First-principles data

MoWZn₂N₄ (space group #187) by HSE06 => theoretical direct band gap 2.340 eV
AgAuF₆ (space group #149), Cd_Ag, 1 in every 6 substituted by r²SCAN+D3(BJ)-ATM => substitutional energy -2.59 eV
Au₂YbSi₂(100) surface (space group #139), 4.3 Å thick film by HSE06 (remark: doubtful) => work function 4.22 eV
Sr3Ca4 (space group I4/mmm) by r²SCAN+rVV10 => volume per atom 47.8 Å³/atom
CrNaRb₂F₆ (space group #225), Cs_Rb, 1 in every 6 substituted by r2SCAN => theoretical maximum bandgap in the neighbourhood of the Fermi energy 3.520 eV, theoretical energy separation between the highest filled and lowest empty states 3.520 eV
Sr2PbO4-type dicadmium stannate(010) surface, 9.9 Å thick film by vdW-DF-cx => theoretical direct band gap 0.737 eV
AlPdCaSi₂ (space group #119), V_Si[0], supercell size: 45 atoms, reference: pure elements by r2SCAN => E_f 1.26 eV
AlGa₃P₃Sb (space group #25), Ga_Sb[0], supercell of 32 atoms by PBEsol (remark: doubtful: the moment doesn't fit the electron count, so bands are partly filled on this k-mesh) => cell spin magnetic moment 0.663 μB, largest on-site spin moment 0.070 μB